Calculated properties

With r2SCAN meta-GGA, we obtain for an O atom (bonded to 1 In, 1 Ga and 1 Zn; 3.71 Å from the defect) at interstitial H (charge +1; as a hydroxyl; nearest metals Ga at 2.4 Å, Zn at 2.5 Å, Zn at 2.7 Å, Zn at 2.8 Å and Ga at 3.0 Å) in amorphous InGaZnO4 (remark: such values missed their lab check; a learned potential made the glass) a quadrupole coupling C_Q of ¹⁷O of 5.62 MHz and a field-gradient asymmetry η of 0.64.